We ran r2SCAN+U on Cl<sub>3</sub>Np (space group #176) and found that its other spins edge below the valence band top is 1.63 eV and its other spins edge above the conduction band bottom is 0.74 eV.
When CaMn2O4-type Mn<sub>3</sub>O<sub>4</sub> is calculated with r2SCAN+U, the hole mass (along a) is 2.7 m_e, the hole mass (along b) is 6.9 m_e and the hole mass (along c) is 47 m_e.
When BiIn<sub>2</sub>Sr (space group #123) is calculated with r2SCAN+rVV10 (remark: metallic, and in good metals electrons carry most of the heat), the bulk over shear modulus is 2.14, the longitudinal sound speed is 2.89 km/s, the transverse sound speed is 1.55 km/s, the mean sound speed is 1.73 km/s, the Debye temperature is 167 K and the minimum lattice thermal conductivity is 0.35 W/(m K).
When AgS<sub>2</sub>SeSrY (space group #63) is calculated with r2SCAN, the electron density of states mass is 0.99 m_e, the effective density of conduction states at 300 K is 2.5e+19 per cm³, the distance to the next conduction band is 0.19 eV, the hole mass is 1.0 m_e, the hole density of states mass is 1.7 m_e and the effective density of valence states at 300 K is 5.5e+19 per cm³.
We ran r2SCAN on Fe8RhS8 (space group Fmmm) and found that its electrons per atom (filled shells, Fe 3d) is 6.6, its band centre from the Fermi level (filled shells, Fe 3d) is -3.48 eV, its electrons per atom (filled shells, Rh 4d) is 8.1, its band centre from the Fermi level (filled shells, Rh 4d) is -2.52 eV, its electrons per atom (filled shells, S 3p) is 4.8 and its band centre from the Fermi level (filled shells, S 3p) is -5.00 eV.
When Ta2BAs (space group P63/mmc) is calculated with r2SCAN, the mean interband ε2 from 800 to 2500 nm is 36.
When C<sub>7</sub>H<sub>8</sub>MnO<sub>7</sub> (space group #154) is calculated with r2SCAN+rVV10, the bulk modulus is 32 GPa.
We ran r2SCAN on Ag<sub>4</sub>Mg<sub>3</sub>Sc (space group #123) and found that its permittivity at 633 nm (ε1) is -8.5 and its permittivity at 633 nm (ε2) is 16.